Simulation summary

the gas-phase reaction BMe2(NMe2) → BHMe2 + MeN=CH2 by ωB97M(2)//PBE0-D3(BJ) (remark: not checked against measurements) => ΔrH(298 K) 230.2 kJ/mol
the gas-phase reaction AlH2(NCO) → AlH + HNCO by r2SCAN-D4//PBE0-D3(BJ) (remark: not checked against measurements) => ΔrH(298 K) 279.4 kJ/mol
gas-phase reaction Al(N(CH3)2)2(hfac) → Al(N(CH3)2)2 + hfac, hfac: hexafluoroacetylacetonate by CCSD(T)//PBE0-D3(BJ) (remark: not checked against measurements) => heat of reaction, ΔH, at 298 K 566.2 kJ/mol
the gas-phase reaction SbH2Cl → SbH + HCl by ωB97M(2)//PBE0-D3(BJ) (remark: not checked against measurements) => ΔrH(298 K) 146.2 kJ/mol
gas-phase reaction WO2Cl2 → WOCl2 + O by CCSD(T)//PBE0-D3(BJ) (remark: not checked against measurements; a ground state's spin is unsure) => heat of reaction, ΔH, at 298 K 681.8 kJ/mol
gas-phase reaction AlH2Cl → AlH + HCl by ωB97M-V//PBE0-D3(BJ) (remark: this method missed its lab check) => heat of reaction, ΔH, at 298 K 270.7 kJ/mol
gas-phase abstraction Pt(MeCp)(CH3)3 + OH → Pt(cyclo[C(CH2)CHCHCHCH])(CH3)3 + H2O by PW6B95-D3(BJ)//ωB97X-D3(BJ) (remark: the same calculation in ωB97M-V missed its lab check on transition metals' reaction enthalpies) => reaction enthalpy ΔHr (298 K) -109.3 kJ/mol
the gas-phase abstraction Al(N(CH3)2)3 + OH → Al(CH3NCH2)(N(CH3)2)2 + H2O by PBE0-D3(BJ)//ωB97X-D3(BJ) => reaction enthalpy ΔHr (298 K) -113.8 kJ/mol